{"compound": "bare Ir(111)", "system": "surface Ir atom (bonded to 9 Ir, and to W of the adsorbate; level with the adsorbate-free surface's top heavy atom) beside intact adsorbed WOCl4, coverage 0.98 per nm²", "method": "r²SCAN on r²SCAN+rVV10 geometries", "remark": "partly dissociated, with a bond stretched by over 18%; at best metastable, as a reacted form is lower", "Bader charge of Ir (ground state) [e]": -0.23, "Bader charge of Ir (with the core hole, counting its charge) [e]": -0.37}
{"compound": "NbSi2", "space_group": "P6222", "system": "interstitial Ir", "method": "DFT (r2SCAN)", "Bader charge of Ir [e]": -3.12, "magnetic moment of Ir [μB]": 0, "relaxation volume [Å³]": 22.6, "shortest Ir-Si distance [Å]": 2.23, "shortest Ir-Nb distance [Å]": 2.75}